| formula | system | theory | remark | result |
|---|---|---|---|---|
| Si vacancy with added 2 H near the interface of nitrided SiO2 on 4H-SiC(11-20) | 2.2 Å into the 4H-SiC from interface 1 | r2SCAN meta-GGA | one site in one model; the defect moves or rebonds away from this site; includes a wider rearrangement of the stack; not checked against measurements | binding energy against dissociation into 2 free H atoms (positive = bound), with charge +2 conserved 6.29 eV; binding energy against dissociation into 2 free H atoms (positive = bound), with charge +1 conserved 6.51 eV; binding energy (positive if bound) relative to 2 free H atoms (Fermi level at the VBM of 4H-SiC) 6.29 eV; binding energy (positive if bound) relative to 2 free H atoms (Fermi level at mid-gap of 4H-SiC) 8.05 eV |
| HCO on F-precovered Ru(0001) (11.8 F/nm²) | 1.02 nm² cell | optB88-vdW//rev-vdW-DF2 | the same calculation in rev-vdW-DF2 missed its lab check on clean surfaces; an adsorbed state may be short-lived | E_ads − E_ads(clean surface), positive if weaker 0.89 eV |
| hexagonal GaN | pair made of scandium substituting for gallium and a vacant gallium site, charge -1, spin 1, about Cs symmetry, nucleus: Sc with 4 N at 1.97 to 2.16 Å, part of the defect, 4.56 Å from the atom with the most spin | HSE06 hybrid DFT | transition-metal guests' couplings missed their lab check | a_iso(⁴⁵Sc) -0.57 MHz; anisotropic hyperfine constant b of ⁴⁵Sc (A∥ = a + 2b) 0.59 MHz |
| the reaction CHCHCH* → C2H2* + CH* on Al/Cu-terminated η2-CuAl(001) (axes b < c < a) | - | harmonic transition-state theory on optB88-vdW//rev-vdW-DF2 | the same calculation in rev-vdW-DF2 missed its lab check on barriers; the surface itself rearranges | log10 k_f(200 °C) in s⁻¹ -9.2; log10 k_f(300 °C) in s⁻¹ -5.3; log10 k_f(400 °C) in s⁻¹ -2.6; log10 of the backward rate constant in site⁻¹ s⁻¹ at 300 °C and unit coverages -1.6 |
| thermal atomic layer deposition of CoSi2 from CoCl2, followed by SiHCl3 and then H2, on the mixed Co/Si-terminated CoSi2(110) surface | doses: 10 Pa for 2 s then 100 Pa for 10 s then 100 Pa for 10 s, with 5 s purges | a mean-field microkinetic model on r2SCAN+rVV10//rev-vdW-DF2 (worse than guessing on published processes) | this model missed its lab check; growth may be false or begin too cold, as the functionals may put it too far downhill; growth from the precursor alone may be false; some by-products' volatility is assumed; self-limited growth, off the film's composition | net growth per cycle (GPC) of Co at 100 °C 2.7 atoms/nm²; net growth per cycle (GPC) of Si at 100 °C 0.00 atoms/nm²; net growth per cycle (GPC) of Co at 200 °C 5.7 atoms/nm²; net growth per cycle (GPC) of Si at 200 °C 0.93 atoms/nm² |
| aqueous cleavage of the Si-Si bond of Si(OH)3-SiH2BH3⁻ (a cluster model of boron-doped silicon) by water | 3 further explicit waters, in pure water, associative path | PBE0-D3(BJ)/SMD//B3LYP-D4 | this method missed its lab check | effective activation Gibbs energy at 25 °C (maximum rise above the lowest preceding minimum, reactants included) 150.2 kJ mol⁻¹; base-10 logarithm of the per-bond Eyring rate (s⁻¹) in neat water at 25 °C -13.5 |
| amorphous In-Zn-O with In:Zn = 1:1 | O atom (neighbours Zn at 2.04 Å (which has 5 O), In at 2.11 Å (6 O), In at 2.18 Å (3 O), In at 2.23 Å (6 O); 3.4 Å from the defect) at an O vacancy (charge 0; the missing O was bonded to 2 In and 2 Zn; nearest metals In at 1.4 Å, Zn at 1.7 Å, In at 2.6 Å, Zn at 2.7 Å and Zn at 3.0 Å), 1 eV broadening, energy scale calibrated to ZnO's measured peak | LAK with a full core hole on r2SCAN geometries | such values missed their lab check; a learned potential made the glass; it may ionize in a larger cell | leading-edge position of the O K-edge XAS at σ_abs = 0.25 Mb 531.72 eV; intensity-weighted mean energy of the O K-edge absorption (528–548 eV) 538.53 eV; O K-edge NEXAFS peak position (1st of 2) 533.8 eV; E_peak (O K-edge XAS, 2nd of 2 peaks) 539.1 eV |
| diffusion of the interstitial Cu along the Σ13 (320)[001] symmetric tilt grain boundary in rock-salt TiN | - | r2SCAN meta-GGA | not checked against measurements; a path might leave an antisite behind; may depend on the cell's width | E_m along [2-30] 6.81 eV; lowest-direction migration energy relative to bulk 1.14 eV; migration barrier in the easiest direction minus the bulk's, plus the segregation energy -5.60 eV |